Computed values

| Formula | Symmetry | Theory | Result |
|---|---|---|---|
| TiW3S5Te3 | P3m1 | HSE06+D3(BJ) | frequency of the lowest Γ-point optical mode (negative values denote imaginary frequencies) 21.18 1/cm |
| AgCuAsO4 | I-4 | SCAN0 | volume 14 Å³ per atom |
| TiAuB | Cmcm | DFT (r2SCAN) | volume 13 Å³ per atom |
| BeZn3Se4 | I-42m | PET-OMat-S+D3(BJ) (machine-learned potential) | mean κ_lat (T = 300 K) 14.44 W/(m·K); κL perpendicular to c at room temperature 15.08 W/(m·K); lattice contribution to the c-axis thermal conductivity at room temperature 13.16 W/(m·K); κl,avg (300 K, no isotope scattering) 15.42 W/(m·K) |